First-principles data

Crystal & Space group & Method & Result \\
\hline
Ac$_{3}$SbSe$_{3}$ & Pnma, #62 & r2SCAN+rVV10 & crystal density 7.13 g cm⁻³; formation energy with respect to competing phases 122 meV per atom; cohesive energy per atom 5.21 eV per atom \\
NaInBr$_{2}$ (sodium indium bromide) & R-3m, #166 & r2SCAN+rVV10 & net magnetic moment μ 0.00 μ_B/atom \\